Simulation summary

| formula | space group | functional | theoretical electronic band gap [eV] |
|---|---|---|---|
| AuInCr4S8 | F-43m | HSE06 | 0.95 |